DFT results

When ZnInGaTe4 (I-4) is calculated with r2SCAN+rVV10 and r2SCAN (remark: signs depend on the cell's orientation), the piezoelectric charge coefficient d14 is 4.3 pC/N, the piezoelectric charge coefficient d15 is 1.6 pC/N, the piezoelectric charge coefficient d31 is 0.5 pC/N and the piezoelectric charge coefficient d36 is 2.7 pC/N.
We ran r2SCAN+rVV10 and r2SCAN on ZnGa₂TeSe₃ (P1) (remark: signs depend on the cell's orientation) and found that its piezoelectric charge coefficient d31 is -0.1 pC/N, its piezoelectric charge coefficient d32 is 0.6 pC/N, its piezoelectric charge coefficient d33 is -0.2 pC/N, its piezoelectric charge coefficient d34 is 0.4 pC/N, its piezoelectric charge coefficient d35 is 1.1 pC/N and its piezoelectric charge coefficient d36 is -2.5 pC/N.
When BaAl₂SiS₆ (P1) is calculated with r2SCAN meta-GGA (remark: signs depend on the cell's orientation), the piezoelectric charge coefficient d21 is 2.8 pC/N, the piezoelectric charge coefficient d22 is -2.4 pC/N, the piezoelectric charge coefficient d23 is -1.6 pC/N, the piezoelectric charge coefficient d24 is -3.0 pC/N, the piezoelectric charge coefficient d25 is -8.2 pC/N and the piezoelectric charge coefficient d26 is 0.2 pC/N.
We ran r2SCAN meta-GGA on SrScSi₄N₇ (P6₃mc) (remark: signs depend on the cell's orientation) and found that its piezoelectric charge coefficient d15 is 0.0 pC/N, its piezoelectric charge coefficient d31 is -0.4 pC/N and its piezoelectric charge coefficient d33 is 0.6 pC/N.